Computed values

Task: estimate the ωB97M-V//ωB97X-D3(BJ) result for gaseous Al(C5Me5)Me (name: methyl(pentamethylcyclopentadienyl)aluminium).
Answer: aluminum 3s content of the orbital containing the added electron in the rearranged negative ion 43 %, aluminum 3p content of the orbital containing the added electron in the rearranged negative ion 27 %, carbon 2p content of the orbital containing the added electron in the rearranged negative ion 18 %, carbon 2s content of the orbital containing the added electron in the rearranged negative ion 4 %, portion of the attached electron's MO in the rearranged anion not spanned by the occupied free-atom shells 5 % and RMS radius of the excess-electron orbital in the rearranged anion 2.1 Å